Q: What does PBEsol on HSE06 geometries give for the Va(Si)–C(Si) center in 3C-SiC in #216 (3C stacking, Q = -1 e, electron spin 3/2, symmetry ≈ Cs)?
A: The total spin population on the C atoms is 2.78 electrons and the total spin population on the Si atoms is 0.22 electrons.

Q: What does DD-PBE0 on HSE06 geometries give for the N(O)–C(N) center in Si₂N₂O in #36 (spin-1/2 center with charge -1 and roughly C1 symmetry)?
A: The total spin population on the C atoms is 0.77 electrons, the total spin population on the N atoms is 0.14 electrons, the total spin population on the O atoms is 0.04 electrons and the total spin population on the Si atoms is 0.06 electrons.

Task: estimate the DD-PBE0 on HSE06 geometries result for the Va(C)–Sn(C) center in diamond (C) (defect charge +1, spin quantum number 1/2, local symmetry approx. C2h).
Answer: total spin population on the C atoms 1.00 electrons and total spin population on the Sn atoms 0.00 electrons

Q: What does DD-PBE0 on HSE06 geometries give for the Ta(Hf)–C(O) center in monoclinic HfO₂ in #14 (q = +2, S = 1/2, 3-fold coordinated O site with a mean Hf–O distance of 2.08 Å, approximate C1 symmetry)?
A: The total spin population on the C atoms is 0.68 electrons, the total spin population on the Hf atoms is 0.03 electrons, the total spin population on the O atoms is 0.24 electrons and the total spin population on the Ta atoms is 0.05 electrons.

Q: What does DD-PBE0 on HSE06 geometries give for C on O's site next to Ta on Zr's site in monoclinic ZrO2 in P21/c (charge 0, spin 1/2, on the O site with 4 Zr at a mean 2.21 Å, about C1 symmetry) (remark: this charge is never the stable one)?
A: The total spin population on the C atoms is 0.68 electrons, the total spin population on the O atoms is 0.20 electrons, the total spin population on the Ta atoms is -0.01 electrons and the total spin population on the Zr atoms is 0.12 electrons.

Task: estimate the HSE06 result for C on Ge's site next to a vacancy of Ge in diamond-cubic Ge in Fd-3m (at the measured lattice, charge -2, spin 1, about Cs symmetry).
Answer: total spin population on the C atoms 0.62 electrons and total spin population on the Ge atoms 1.38 electrons